rev-vdW-DF2 gives the reaction Mo(CH2CHCH2)Cp(CO)* → Mo(CH2CHCH2)(Cp)* + CO* on Mo(111) (remark: this method missed its lab check) an activation barrier relative to the adsorbed reactant of 0.02 eV.

rev-vdW-DF2 predicts that H scission step AlH₃(N(CH₃)₃)* → AlH₂(N(CH₃)₃)* + H* on the (0001) facet of Ru (remark: this method missed its lab check; it probably has a faster way to split) has an activation barrier relative to the adsorbed reactant of 0.10 eV and an apparent activation energy relative to the gas-phase reactant of -4.06 eV.

rev-vdW-DF2 gives the reaction MoN(CO)2* → Mo(CO)2* + N* on Mo/N-terminated β-Mo2N(001) (remark: this method missed its lab check; the barrier may be far too high, as the path may not begin at the reactant's lowest pose) an activation barrier relative to the adsorbed reactant of 0.78 eV.

rev-vdW-DF2 predicts that cyclo[CCHCH(O)CHCH]* → cyclo[CCCH(O)CHCH]* + H* on Ir(211) (remark: this method missed its lab check) has an activation barrier relative to the adsorbed reactant of 0.69 eV.

r2SCAN+rVV10//rev-vdW-DF2 gives the bond scission of adsorbed CH₂ that gives CH* and H* on rhodium (211) (remark: the same calculation in rev-vdW-DF2 missed its lab check; the slab's lower magnetic state isn't used) an activation barrier relative to the adsorbed reactant of 0.18 eV.

optB88-vdW//rev-vdW-DF2 predicts that the reaction CH3C* → CH2C* + H* on Si-terminated hexagonal MoSi2(10-11) (remark: the same calculation in rev-vdW-DF2 missed its lab check) has an activation barrier relative to the adsorbed reactant of 0.42 eV.